DFT results

a (100)-oriented Y2Si3N4O3 melilite surface (t_film = 3.8 Å) was studied in r2SCAN, where its ionization energy equals 5.19 eV.